Calculated properties

Calculations on the etch step (*O)Si(OH)3 + H2O(g) → *OH + Si(OH)4(g) (H2O breaking the last Si-O back bond; once the site has reacted with 1 H2O) on hydroxylated α-quartz SiO₂(0001) (9.7 geminal silanols/nm²) (supercell cross-section 1.44 nm²) with transition-state theory on HSE06-D3(BJ)//r2SCAN+rVV10 with a CCSD(T) cluster correction (remark: r2SCAN+rVV10 missed its lab check on barriers; a higher saddle may lie on the way; the products lie above the transition state) yield a log₁₀[r(1 Torr, 25 °C)/s⁻¹] for reaction from the gas phase (r per free site) of -15.3, a log₁₀[r(1 Torr, 250 °C)/s⁻¹] for reaction from the gas phase (r per free site) of -8.2, a log₁₀[r(1 Torr, 600 °C)/s⁻¹] for reaction from the gas phase (r per free site) of -4.3, a common logarithm of the rate coefficient in s⁻¹ for crossing the barrier from the adsorbed state at 25 °C of -13.7, a common logarithm of the rate coefficient in s⁻¹ for crossing the barrier from the adsorbed state at 250 °C of -2.6 and a common logarithm of the rate coefficient in s⁻¹ for crossing the barrier from the adsorbed state at 600 °C of 3.2. Calculations on an In atom (bonded to 6 O; 3.06 Å from the defect) at interstitial H (charge +1; as a hydroxyl; nearest metals Zn at 2.4 Å, In at 2.5 Å, In at 2.8 Å, In at 3.0 Å and In at 3.1 Å) in non-crystalline In–Ga–Zn oxide with [In]:[Ga]:[Zn] = 5:1:3 with HSE06 on r2SCAN geometries (remark: such values missed their lab check, which had only other elements; a learned potential made the glass) yield a ¹¹⁵In C_Q of -342 MHz. With LC-ωPBE-D3(BJ)/SMD//B3LYP-D4, we obtain for hydrolysis of Si(OH)F₂–OSiH₃ (a cluster mimicking SiO₂) at the Si–O bond promoted by NH₃(aq) (3 additional explicit H₂O, etchant at 1 mol L⁻¹, associative reaction path) (remark: this method missed its lab check) a Gibbs free energy of activation ΔG‡ at 25 °C for the greatest climb from the reactants or any previously reached minimum of 64.5 kJ/mol and a log10 k (Eyring, per bond, k in s⁻¹, 25 °C, 1 M etchant) of 1.5. Calculations on the band of the bend of H bonded to Ge and Si (the higher in wavenumber of 2 such; one mode per cell) at the reacting site after the step H* + H* → H2(g) (with both atoms from the first of two neighbouring top atoms that aren't dimerised (SiH-H and GeH-H); each site atom also has an outer H) on H-covered Si(001)-2×1 (2.4 nm² cell) with r2SCAN+rVV10 (remark: the product may have lower forms) yield a ν̃_harm of 723 cm-1 and a harmonic band position after H → D exchange of 520 cm-1. With r2SCAN+rVV10//rev-vdW-DF2, we obtain for the Al(N(CH₃)₂)3Cl surface species on the (Al,Ir)-terminated IrAl(110) facet (remark: the same calculation in rev-vdW-DF2 missed its lab check) a formation energy relative to Al(s), CH₄(g), NH₃(g), HCl(g) and H₂(g) of 1.45 eV. With r2SCAN+rVV10, we obtain for trimethylindium adsorbed on clean Cu₂O(111) (0.81 intact molecules per nm²) (remark: not checked against measurements; partly dissociated, with a bond stretched by over 18%; the surface is metastable, as it has a lower form) an electronic adsorption energy ΔE_ads, exothermic negative of -2.24 eV. With HSE06 on r2SCAN geometries, we obtain for an O atom (bonded to 3 Ga; 2.63 Å from the defect) at an O vacancy holding one H (charge +1; as H on metal; the missing O was bonded to 1 In and 2 Ga; nearest metals Ga at 2.0 Å, In at 2.0 Å, Ga at 2.4 Å, Ga at 3.5 Å and Zn at 3.5 Å) in non-crystalline In–Ga–Zn oxide with [In]:[Ga]:[Zn] = 2:3:1 (remark: such values missed their lab check; a learned potential made the glass) a ¹⁷O quadrupolar coupling constant C_Q of 5.74 MHz. Calculations on the reaction W(OH)* → WO* + H* on Si-terminated tetragonal WSi2(112) with RPBE//rev-vdW-DF2 (remark: the barrier may be too low, as DFT didn't follow the whole path) yield a forward activation barrier from the adsorbed reactant of 1.22 eV. Calculations on the reaction [C4H4N]* + MoCl5 → Cl* + [C4H4N]MoCl4 at a full inhibitor layer of pyrrole (bound by pyrrole + OH* → C4H4N* + H2O; 2.7 per nm²) on a-Al₂O₃ (7.2 OH/nm²) (simulation cell cross-section 1.11 nm²) with rev-vdW-DF2//r2SCAN+rVV10 (remark: not checked against measurements; from a constrained structure, not a true saddle; one patch of a glass that a learned potential made; the slab has a lower form) yield an E_TS − E(separated reactants) of 0.41 eV and a reaction barrier from the adsorbed state of 1.65 eV. Calculations on the point defect Ni_Hf in monoclinic HfO₂ [No. 14] (charge +1, spin 1/2, about C1 symmetry, nucleus: Hf with 7 O at 2.04 to 2.37 Å, 2.37 Å from the atom with the most spin) with r2SCAN on HSE06 geometries (remark: a lower, rearranged state exists; the ground state is unsure) yield an atomic spin population (Voronoi partitioning) of -0.010 electrons. Calculations on a Cl atom (in Cl3Ge; bonded to Ge) of reacted GeCl4 (split into Cl3Ge (on Ir) and Cl (on Ir)) on clean Ir(111) (areal coverage of 0.98 per square nanometer) with RPBE ΔSCF on r2SCAN+rVV10 geometries (remark: its lab check passed, but had no case like this; other products may be lower; a charge-transfer final state, so the main line may lie higher) yield an E_B(Cl 2p3/2) (E_F = 0, calibrated to one experimental line) of 198.66 eV. Calculations on the first intermediate in the aqueous cleavage of the Si-O bond of SiF3-OSi(OH)3 (a cluster model of SiO2) by HF2⁻ with NH4⁺ (3 further explicit waters, etchant at 1 mol/L, its parts already together, associative path; at this point: adduct) with B3LYP-D4/C-PCM yield a length of the Si–O bond to the leaving group of 1.645 Å. Calculations on a regular Hf-O bond near the interface of amorphous HfO2 on amorphous InGaZn4O7 (1.7 Å into the amorphous HfO2 from interface 2, total charge 0, reaction: among the atoms of Hf-O + HF, a step that breaks In-F, Zn-F, Hf-O, Hf-O and O-H and forms Zn-O, O-H, Hf-F and Hf-F) with HISS + transition-state theory with a kT/h prefactor (remark: one path at one site in one model; a more direct path may be much lower; not checked against measurements) yield a decadic logarithm of the forward rate constant in 1/s, corrected for zero-point energy, at 125 °C of -15.3, a decadic logarithm of the forward rate constant in 1/s, corrected for zero-point energy, at 400 °C of -3.6, a log10 k_−1 (k_−1 in s⁻¹, reverse step, ZPE-corrected) at 125 °C of -1.9 and a log10 k_−1 (k_−1 in s⁻¹, reverse step, ZPE-corrected) at 400 °C of 4.4. Calculations on the ligand transfer F* + BCl3 → Cl* + BFCl2, which hands Cl to a top Sc atom (originally bonded to 5 F) on 5-coordinated surface site of ScF₃ (100) (1.62 nm^2 surface supercell) with transition-state theory on r2SCAN+rVV10 (remark: this method missed its lab check on barriers; a higher saddle may lie on the way; a lower path may exist; the products lie above the transition state; the saddle covers only a later part of the step) yield a log10 of the unimolecular rate constant in s⁻¹ at 150 °C, adsorbed state to transition state of 10.2, a log10 of the unimolecular rate constant in s⁻¹ at 250 °C, adsorbed state to transition state of 10.8 and a log10 of the unimolecular rate constant in s⁻¹ at 350 °C, adsorbed state to transition state of 11.2. Calculations on fcc Cu(111) with a flat, clean surface (89 Å² surface cell) with LAK + Boltzmann transport (remark: the same calculation in r2SCAN missed its lab check) yield a degree of diffuse electron scattering, 1 - p (0 when purely specular) of 0.203, a slope of film resistivity versus inverse thickness per surface, thick-film limit of 2.38 μΩ cm nm, a diffuse fraction (1 − p) for the unrelaxed atomic positions, 0 for mirror-like reflection of 0.203 and a surface-scattering contribution to the resistivity–thickness product per surface, thick-film limit, for fully diffuse scattering (p = 0) of 11.74 μΩ cm nm. With harmonic transition-state theory on r2SCAN+rVV10//rev-vdW-DF2, we obtain for the reaction ZrI3* → ZrI2* + I* on Si-terminated ZrSi2(021) (axes c < a < b) (remark: the same calculation in rev-vdW-DF2 missed its lab check on barriers) a lg(k_fwd/s⁻¹) at 200 °C of 7.1, a lg(k_fwd/s⁻¹) at 300 °C of 8.0, a lg(k_fwd/s⁻¹) at 400 °C of 8.7 and a log10 of the reverse rate constant in s⁻¹ at 300 °C, per site at unit coverages of 5.9.